Compound	System	Method	Remark	(+2/+1) charge transition level above the VBM of amorphous Al$_{2}$O$_{3}$ [eV]
an O vacancy near the interface of amorphous Al2O3 on amorphous SiO2	3.7 Å into the amorphous Al2O3 from interface 1, at a site bonded to 3 Al	TASK	one site in one model; a metastable level in HSE06; includes a wider rearrangement of the stack; not converged with the cell's size; a lower structure may be missing; the same calculation in HSE06 missed its lab check	3.90